Calculated properties

[hybrid DFT (HSE06)] Rh2MoO6(001) surface [P42/mnm, No. 136], slab thickness = 4.5 Å (remark: doubtful: it includes the strain energy of another functional's geometry): surface energy σ = 1.93 J/m^2
[PBEsol+SOC] UHg2(10-10) surface [P6/mmm, No. 191], slab thickness = 17.6 Å (remark: doubtful: the reference from which the result counts may be unsound): surface energy σ = 1.11 J/m^2
[r2SCAN+SOC] V5Ir(100) surface [Cmmm, No. 65], slab thickness = 8.5 Å: surface energy σ = 2.94 J/m^2
[DFT-PBEsol] LaYAl2(110) surface [P4/mmm, No. 123], slab thickness = 15.5 Å: surface energy σ = 1.08 J/m^2
[MEAM (force field)] VPt3(311) surface [Pm-3m, No. 221], slab thickness = 7.0 Å: surface energy σ = 2.58 J/m^2
[PET-OMAD-S (machine-learned potential)] Pb3SeTe2(010) surface [Pmmn, No. 59], slab thickness = 9.5 Å: surface energy σ = 0.24 J/m^2
[DFT (LDA)] Ti7Cr6(10-11) surface [R-3m, No. 166], slab thickness = 8.2 Å (remark: doubtful: it includes the strain energy of another functional's geometry): surface energy σ = 2.79 J/m^2
[TM] CaRhBi [Pnma], (010) surface, 9.3 Å film (remark: doubtful: it includes the strain energy of another functional's geometry): surface energy σ = 0.94 J/m^2
[hybrid DFT (HSE06)] BaMnN3 [Cmcm], (100) surface, 8.3 Å film (remark: doubtful: it includes the strain energy of another functional's geometry): surface energy σ = 0.73 J/m^2
[PET-OMat-S (machine-learned potential)] Sc2RuGeSi(010) surface [C2/m, No. 12], slab thickness = 4.0 Å: surface energy σ = 1.74 J/m^2
[MACE-MPA-0 (machine-learned potential)] FeNi5 [Cmmm], (010) surface, 15.6 Å film: surface energy σ = 2.35 J/m^2
[PET-OMat-S (machine-learned potential)] Sr6S5Se(010) surface [C2/m, No. 12], slab thickness = 6.4 Å: surface energy σ = 0.88 J/m^2
[DFT (r2SCAN)] Mg3Hf2TiN6(100) surface [C2/m, No. 12], slab thickness = 13.2 Å: surface energy σ = 1.22 J/m^2
[HISS] Zr2PdSi2(100) surface [Immm, No. 71], slab thickness = 3.8 Å (remark: doubtful: it includes the strain energy of another functional's geometry): surface energy σ = 2.27 J/m^2
[r2SCAN+rVV10] Sn3AsTe2 [C2/m], (001) surface, 19.7 Å film (remark: doubtful: it includes the strain energy of another functional's geometry): surface energy σ = 0.37 J/m^2
[SevenNet-l3i5 (machine-learned potential)] NiTi2O5(001) surface [Cmcm, No. 63], slab thickness = 14.8 Å: surface energy σ = 1.13 J/m^2